First-principles data

When Hf on Si's site next to interstitial O in β-Si3N4 (P63/m) (net spin 1 μB at charge -1 and 0 μB at charge -2, in a metastable form at charge -1) is calculated with HISS (remark: one charge is never the lowest (negative U)), the offset ΔQ of the potential energy curve minima for charge states -1 and -2 is 1.33 amu^½ Å and the max. atomic displacement, -1/-2 is 0.12 Å.

We ran r2SCAN meta-GGA on Al-site Re in 2H-aluminum nitride (N↑ − N↓ equivalent to 0 μB at q = 0 and 1 μB at q = -1, higher-lying local minimum at q = -1) and found that its offset ΔQ of the potential energy curve minima for charge states 0 and -1 is 1.48 amu^½ Å and its max. atomic displacement, 0/-1 is 0.13 Å.

We ran DD-r2SCAN on H at an interstitial site complexed with Hf-site Nb in monoclinic hafnium dioxide (N↑ − N↓ equivalent to 1 μB at q = +1 and 0 μB at q = 0, higher-lying local minimum at q = +1) and found that its offset ΔQ of the potential energy curve minima for charge states +1 and 0 is 4.69 amu^½ Å and its max. atomic displacement, +1/0 is 1.14 Å.

We ran r2SCAN meta-GGA on Si-site Sn complexed with Si-site Al in α-quartz silicon dioxide (N↑ − N↓ equivalent to 2 μB at q = +1 and 1 μB at q = 0, higher-lying local minimum at q = 0) (remark: one charge would lose its carrier to a band; depends on the cell's size) and found that its offset ΔQ of the potential energy curve minima for charge states +1 and 0 is 1.96 amu^½ Å and its max. atomic displacement, +1/0 is 0.16 Å.